DFT results

PdZrSb in Pnma, #62 / r2SCAN / partial DOS of Zr 4d states at EF per eV and Zr atom: 0.86 / partial DOS of Pd 4d states at EF per eV and Pd atom: 0.16 / partial DOS of Sb 5s states at EF per eV and Sb atom: 0.008 / partial DOS of Sb 5p states at EF per eV and Sb atom: 0.098
Zr₂AmCeO₇ in Imma, #74 / HSE06 / calculated band gap: 2.5 eV
C4H6CdClN3O3S in P-1 / r2SCAN+rVV10 / shear modulus μ: 14.2 GPa / tensile modulus: 36.6 GPa / lateral contraction ratio ν: 0.29 / mass per unit volume: 2.69 g/cc / bulk modulus under hydrostatic loading: 26.8 GPa / universal anisotropy factor AU: 1.8
MoTa₂Ba₃O₉ in P-3m1, #164 / r2SCAN+U / DOS(EF): 0.12 per eV per atom